Computed values

crystal & space group & functional & remark & energy of mixing from In4PAsSb2 and Al4PAsSb2 in the I-42m structure [meV/atom] \\
\hline
AlIn3PAsSb2 & Cm & MS2 & doubtful: it includes the strain energy of another functional's geometry & 2.388 \\
InAl$_3$PAsSb$_2$ & Cm & MS2 & doubtful: it includes the strain energy of another functional's geometry & 2.082 \\